Simulation summary

Formula  Space group  Method  Calculated band gap [eV]  expt.
cesium borohydride (CsBH₄)  F4̄3m  HSE06  6.9  -
wurtz-kesterite copper zinc silicon sulfide  -  HSE06  3.1  Cu2ZnSiS4 (orthorhombic, wurtzite-derived, Pmn21): band gap 2.94 eV